DFT results

the reaction CH3* → CH2* + H* on Al-terminated RuAl(100) was studied in rev-vdW-DF2 (remark: this method missed its lab check), where its activation barrier from the adsorbed reactant equals 1.94 eV.
bond scission in adsorbed SiHCl yielding SiCl* + H* on the Ni/Si termination of NiSi(010) (Miller indices for b < a < c) was studied in optB88-vdW//rev-vdW-DF2 (remark: the same calculation in rev-vdW-DF2 missed its lab check; the saddle has no imaginary mode on a rigid slab), where its activation barrier from the adsorbed reactant equals 0.28 eV.
Within r2SCAN+rVV10//rev-vdW-DF2, P2* → 2 P* on Al/Rh-terminated RhAl(110) (remark: the same calculation in rev-vdW-DF2 missed its lab check; an adsorbate's atoms are at most weakly bonded to each other) is found to have an activation barrier from the adsorbed reactant of 0.79 eV.
Within r2SCAN+rVV10//rev-vdW-DF2, *CH3CC → *CH2CC + *H on Al3Ta(110) (Al-terminated) (remark: the same calculation in rev-vdW-DF2 missed its lab check) is found to have an activation barrier from the adsorbed reactant of 1.47 eV.
SiI3OC(CH3)(CHC(CH3)(O))(ads) → SiI2OC(CH3)(CHC(CH3)(O))(ads) + I(ads) on NiSi2(111) (Si-terminated) was studied in rev-vdW-DF2 (remark: this method missed its lab check; a lower, chelated state may have been missed), where its activation barrier from the adsorbed reactant equals 0.48 eV.
Within optB88-vdW//rev-vdW-DF2, CHCC dissociation into CH and C2 on the Si-terminated (011) surface of IrSi (lattice axes b < a < c) (remark: the same calculation in rev-vdW-DF2 missed its lab check) is found to have an activation barrier from the adsorbed reactant of 1.47 eV.
the bond scission of adsorbed BHCl2 that gives BHCl* and Cl* on molybdenum (111) was studied in rev-vdW-DF2 (remark: this method missed its lab check; a reactant or product has no intact minimum; further bonds break past the saddle), where its activation barrier from the adsorbed reactant equals 0.11 eV and its energy of the transition state relative to the gas-phase reactant equals -2.40 eV.
the reaction MoO(NH)* → MoON* + H* on Mo/N-terminated β-Mo2N(001) was studied in RPBE//rev-vdW-DF2, where its activation barrier from the adsorbed reactant equals 1.64 eV.
Within rev-vdW-DF2, the bond scission of adsorbed CH2C(CH)CH2 that gives CH2C(C)CH2* and H* on ruthenium (0001) (remark: this method missed its lab check) is found to have an activation barrier from the adsorbed reactant of 0.27 eV.
Within optB88-vdW//rev-vdW-DF2, H loss from cyclo[CH2CHCHCHCH2CHCHCH]* to the surface, giving cyclo[CCHCH2CHCHCHCH2CH]* + H*, on Rh(111) (remark: the same calculation in rev-vdW-DF2 missed its lab check) is found to have an activation barrier from the adsorbed reactant of 0.62 eV.
Within r2SCAN+rVV10//rev-vdW-DF2, the reaction TiBr4* → TiBr3* + Br* on Si-terminated C54-TiSi2(111) precovered with 8.8 Br per nm² (1.36 nm² surface supercell) (remark: the same calculation in rev-vdW-DF2 missed its lab check on clean surfaces' barriers; the surface itself rearranges; it may split as it lands; the layer has a lower arrangement that the search missed; the barrier may be too high, as the path starts above the reactants' lowest state; the layer rearranges into a higher form than its reference, and a lower one may exist; the search may have missed a lower arrangement of the layer; may include a further rebuilding of the surface; the layer is metastable; DFT didn't follow the whole path) is found to have an activation barrier from the adsorbed reactant of 2.80 eV.
Within RPBE//rev-vdW-DF2, *OSiO → *SiO + *O on the Al/Co-terminated CoAl(110) facet is found to have an activation barrier from the adsorbed reactant of 0.78 eV.
the reaction Mo(N(CH3)2)4* → Mo(CH3NCH2)(N(CH3)2)3* + H* on Si-terminated tetragonal MoSi2(112) precovered with 15.7 Si per nm² (1.65 nm² surface supercell) was studied in rev-vdW-DF2 (remark: this method missed its lab check on clean surfaces' barriers; the surface itself rearranges; the layer rearranges into a lower form than its reference; an adsorbed state may be short-lived; the barrier may be too high, as the path starts above the reactants' lowest state; the search may have missed a lower arrangement of the layer; the layer is metastable), where its activation barrier from the adsorbed reactant equals 1.30 eV.
the bond scission of adsorbed AlBr2 that gives AlBr* and Br* on tungsten (110) was studied in RPBE//rev-vdW-DF2 (remark: a bond is so stretched that an adsorbate may be little more than its pieces; the barrier may be far too high, as the path may not begin at the reactant's lowest pose; the path may not begin at the reactant's pose; the saddle is mainly another motion than the bond's breaking), where its activation barrier from the adsorbed reactant equals 0.59 eV.
Within rev-vdW-DF2, *CH3Cl → *CH3 + *Cl on the N/Ti-terminated TiN(100) facet (remark: this method missed its lab check; a structure isn't fully relaxed) is found to have an activation barrier from the adsorbed reactant of 0.43 eV and an energy of the transition state relative to the gas-phase reactant of -0.03 eV.
the reaction CHCHCHCCO* → CHCHCH* + CCO* on Cu(111) was studied in RPBE//rev-vdW-DF2, where its activation barrier from the adsorbed reactant equals 0.80 eV.